DFT results

crystal	space group	system	functional	Einstein frequency along the stiffest axis (all other atoms fixed) [cm⁻¹]	Einstein wavenumber along the intermediate principal axis (all other atoms fixed) [cm⁻¹]	lowest vibrational wavenumber from the single-atom partial Hessian (all other atoms frozen) [cm⁻¹]
4H-SiC	P6₃mc	oxygen-for-carbon substitution (O_{C}), 4H polytype, charge +1, Cs symmetry, atom: the defect's O, with 3 Si as neighbours	DFT (r2SCAN)	474	470	324